DFT results

P substituting for O (PO) in Ca1 O2 Sr1 (No. 166) (1 in 14) was studied in PBE (remark: doubtful: it includes the strain energy of another functional's geometry), where its energy of substitution equals 6.28 eV. a (112̄0)-oriented C1 O1 V2 surface (No. 166) (4.4 Å film) was studied in LDA, where its surface energy σ equals 2.93 J/m². Within r2SCAN, Co6 Ge6 Zr1 (No. 191) is found to have a N(E) within ~0.4 eV of EF of 0.622 states/eV per atom. Within PBEsol, a (112̄0)-oriented Al3 As1 In1 Sb3 surface (No. 160) (8.7 Å film) is found to have an E_vac − E_VBM of 4.69 eV. C1 Ge1 Si5 Sn1 (No. 38) was studied in PET-OMat-S (machine-learned potential), where its K0 equals 78 GPa. a (110)-oriented rock-salt barium sulphide surface (11.2 Å film) was studied in PBEsol, where its calculated direct band gap equals 1.583 eV. Measurements on bulk BaS (NaCl structure, Fm-3m) find a smallest direct gap of 3.94 eV (2 K, at X). Within PET-MAD-S 1.6 (machine-learned potential), Hg2 S1 Te1 (No. 160) is found to have a cell volume per atom of 30.7 Å^3/atom. Within SevenNet-l3i5+D3(BJ) (machine-learned potential), HfZrGeSiO8 (Pm) is found to have a K0 of 227 GPa. a (110)-oriented hafnium orthosilicate surface (No. 216) (5.9 Å film) was studied in LDA, where its E_vac − E_CBM equals 3.64 eV. Within PBE, La1 Lu1 O6 Y2 (No. 8) is found to have a formation enthalpy of -3.51 eV atom⁻¹. a (100)-oriented Cd2 Hg1 S1 Se2 surface (No. 44) (4.3 Å film) was studied in r2SCAN (remark: doubtful: it includes the strain energy of another functional's geometry), where its surface energy σ equals 0.27 J/m². Within MEAM (force field), the (111) surface of W (Im-3m) (4.6 Å film) is found to have a surface energy σ of 4.11 J/m². Measurements on W (Im-3m) find a mean surface energy of 2.9 J/m².